KInSe [Cmcm], on the lattice of KAuSe | HSE12s (remark: without LO-TO splitting) | ω_max(Γ): 222 cm^-1
CdBr2 [P3m1] | rVV10 (remark: without LO-TO splitting) | ω_max(Γ): 174 cm^-1